DFT results

Task: estimate the r²SCAN result for Sc2Se2S in C2/m, No. 12.
Answer: electronic permittivity 8.12, ionic permittivity 14.5, refractive index 2.85, birefringence 0.123, reflectance below the gap 0.231 and electronic polarisability 19.5 Å³ per formula unit

Q: What does HSE06 give for La2SrS2F4 in I4/mmm, No. 139?
A: The electronic permittivity is 3.97, the refractive index is 1.99, the birefringence is 0.263, the reflectance below the gap is 0.110 and the electronic polarisability is 19.3 Å³ per formula unit.

Task: estimate the HSE06 result for Sc2C3N6 in R-3c, No. 167.
Answer: electronic permittivity 3.98, refractive index 1.99, birefringence 0.651, reflectance below the gap 0.110 and electronic polarisability 17.6 Å³ per formula unit

Q: What does HSE06 give for Cu2MnSiTe4 in I-42m?
A: The electronic permittivity is 8.61, the refractive index is 2.93, the birefringence is 0.104, the reflectance below the gap is 0.242 and the electronic polarisability is 36.8 Å³ per formula unit.

Task: estimate the HSE06 result for La2Mo3O12 in P-421m.
Answer: electronic permittivity 3.01, refractive index 1.73, birefringence 0.044, reflectance below the gap 0.072 and electronic polarisability 30.9 Å³ per formula unit

Q: What does r2SCAN and r2SCAN+rVV10 give for HgNaCl3 in Pnma, No. 62 (remark: has imaginary modes)?
A: The electronic permittivity is 3.07, the refractive index is 1.75, the birefringence is 0.081, the reflectance below the gap is 0.075, the electronic polarisability is 12.6 Å³ per formula unit and the highest polar longitudinal frequency is 346 cm-1.

Q: What does HSE06 give for CdLiPO4 in Pna21, No. 33?
A: The electronic permittivity is 2.80, the refractive index is 1.67, the birefringence is 0.027, the reflectance below the gap is 0.063 and the electronic polarisability is 7.26 Å³ per formula unit.

Q: What does r2SCAN and r2SCAN+rVV10 give for Ag2ScAlTe4 in I-4?
A: The electronic permittivity is 7.71, the ionic permittivity is 2.15, the refractive index is 2.78, the birefringence is 0.005, the reflectance below the gap is 0.221 and the electronic polarisability is 42.0 Å³ per formula unit.

Q: What does r²SCAN give for WSrN3 in P1, No. 1?
A: The electronic permittivity is 7.23, the ionic permittivity is 9.21, the refractive index is 2.69, the birefringence is 0.571, the reflectance below the gap is 0.210 and the electronic polarisability is 11.6 Å³ per formula unit.

Q: What does HSE06 give for GaHo3S6 in Cmc21, No. 36?
A: The electronic permittivity is 5.75, the refractive index is 2.40, the birefringence is 0.055, the reflectance below the gap is 0.169 and the electronic polarisability is 32.9 Å³ per formula unit.

Task: estimate the HSE06 result for InBS2 in R-3m.
Answer: electronic permittivity 7.47, refractive index 2.73, birefringence 0.221, reflectance below the gap 0.215 and electronic polarisability 13.6 Å³ per formula unit

Task: estimate the r²SCAN result for Cu2B2SeS3 in C2, No. 5.
Answer: electronic permittivity 8.08, ionic permittivity 1.25, refractive index 2.84, birefringence 0.085, reflectance below the gap 0.230 and electronic polarisability 19.7 Å³ per formula unit

Q: What does HSE06 give for Pt3FeO8 in P63mc, No. 186?
A: The electronic permittivity is 21.5, the refractive index is 4.64, the birefringence is 2.959, the reflectance below the gap is 0.417 and the electronic polarisability is 29.3 Å³ per formula unit.

Task: estimate the HSE06 result for BaSi6N8 in Imm2, No. 44.
Answer: electronic permittivity 4.31, refractive index 2.08, birefringence 0.047, reflectance below the gap 0.122 and electronic polarisability 22.5 Å³ per formula unit

Task: estimate the r2SCAN and r2SCAN+rVV10 result for Mo3Te4Se2 in P3m1.
Answer: electronic permittivity 14.2, ionic permittivity 0.85, refractive index 3.77, birefringence 1.602, reflectance below the gap 0.337 and electronic polarisability 43.1 Å³ per formula unit

Q: What does HSE06 give for MgAgAs-type PdErSb?
A: The electronic permittivity is 14.6, the refractive index is 3.82, the birefringence is 0.000, the reflectance below the gap is 0.343 and the electronic polarisability is 13.5 Å³ per formula unit.